| Crystal | Case | Theory | Remark | Defect-induced O 1s core-level binding-energy shift without final-state effects, for an individual atom 1.0 Å from the defect centre [eV] | Defect-induced O 1s core-level binding-energy shift without final-state effects, for an individual atom 2.0 Å from the defect centre [eV] | Defect-induced Si 2p core-level binding-energy shift without final-state effects, for an individual atom 2.3 Å from the defect centre [eV] | Defect-induced Zn 2p core-level binding-energy shift without final-state effects, for an individual atom 2.5 Å from the defect centre [eV] | Defect-induced O 1s core-level binding-energy shift without final-state effects, for an individual atom 2.7 Å from the defect centre [eV] | Defect-induced O 1s core-level binding-energy shift without final-state effects, for an individual atom 2.8 Å from the defect centre [eV] |
|---|---|---|---|---|---|---|---|---|---|
| a-SiO2-coated a-InGaZnO4 | interstitial H (charge +1; 0.6 Å into the amorphous SiO2 from the interface; nearest its centre are H at 0.0 Å, O at 1.0 Å and O at 2.0 Å) in a stack | PBEsol on HSE06 geometries | atoms' shifts narrowly missed their lab check; one small model of the interface | 2.75 | 0.89 | 0.88 | 0.97 | 0.50 | 0.69 |